With HSE03, we obtain for the (110) surface of Mn3Pt2Ni5 (Pmmm) (4.2 Å film) a magnetic moment per atom of 1.84 μ_B/atom.
With GGA-PBEsol, we obtain for Sr5Pt2Sn (I4/mcm) a c33 of 47.23 GPa, a c44 of 20.63 GPa and a Poisson's ratio (Voigt–Reuss–Hill average) of 0.288.
Calculations on Cd2ZnWO6 (P21/c) with PET-MAD-S 1.6+D3(BJ) (machine-learned potential) yield a Hill-averaged shear modulus G_H of 62.15 GPa, a VRH-averaged elastic modulus E of 166.6 GPa, a Poisson's ratio (Voigt–Reuss–Hill average) of 0.340, a longitudinal wave velocity of the polycrystalline aggregate of 5.542 km/s, a transverse sound velocity v_t of the polycrystalline aggregate of 2.726 km/s and a θ_D^el of 405.9 K.
With r2SCAN+SOC, we obtain for the (001) surface plane of Ta3Al (Cmcm) (7.0 Å slab) a D(E) averaged from about 0.2 eV below to about 0.2 eV above E_F of 0.827 states/eV per atom.